First-principles data

## (010)-oriented U2SbAsSe2 surface [P21/m, monoclinic], 6.0 Å film
r2SCAN meta-GGA results
surface energy γ: 1.01 J m⁻²